Simulation summary

Compound	System	Method	Remark	Charge state stable for all Fermi levels in the Si band gap [e]
interstitial oxygen near the Si(001)/SiO₂ interface (model 2)	2.4 Å into the Si from interface 1, bonded to 2 Si at charge 0	TASK	one site in one model; shallow levels aren't counted	0.00